Simulation summary

- Cd₃SbBr₃ (Pm3̄m, #221): PBEsol incompressibility 47 GPa
- GaMo₃Nb₃Ge (R3, #146): r²SCAN incompressibility 212 GPa
- Pb2MnWO6 (P21/c): PBEsol (remark: not the ground state) incompressibility 135 GPa
- Ca2MnS3 (P-3m1): PBEsol (remark: not the ground state) incompressibility 70 GPa
- TlRh₇ (Fm3̄m, #225): PET-OMat-S (machine-learned potential) incompressibility 217 GPa
- Au7Cu (Fmmm): HSE06 incompressibility 145 GPa
- GaAg₃Sr (I4mm, #107): MACE-MPA-0 (machine-learned potential) (remark: doubtful: it relaxed to a cell whose proportions differ from the given one's by over 8%) incompressibility 45 GPa
- AuAg₂SbTe₄ (I4̄2m, #121): MACE-MPA-0 (machine-learned potential) incompressibility 36 GPa
- IrNbCa₂O₆ (Fm3̄m, #225): r²SCAN incompressibility 201 GPa
- Ga5Al3PSb7 (Pmm2): PET-OMAD-S (machine-learned potential) incompressibility 52 GPa
- ZnGdSi (P6̄m2, #187): MACE-MPA-0 (machine-learned potential) incompressibility 87 GPa
- CoFe₉Mn₂ (P6̄m2, #187): PET-OMat-S (machine-learned potential) incompressibility 171 GPa
- TiTaN (P4/nmm, #129): PET-OMat-S (machine-learned potential) incompressibility 201 GPa
- InW₃ (P4/mmm, #123): HSE06 incompressibility 203 GPa
- Au₂V (P6/mmm, #191), using the NbAu₂ cell parameters: PBEsol (remark: doubtful: a missing or small moment may come from starting with too little spin, or none) incompressibility 143 GPa
- Sn₄CaSr (P2/m, #10): WC incompressibility 39 GPa